{"formula": "BNa₃S₃", "sg": "R3̄c", "xc": "DFT-PBE", "compression modulus [GPa]": 28}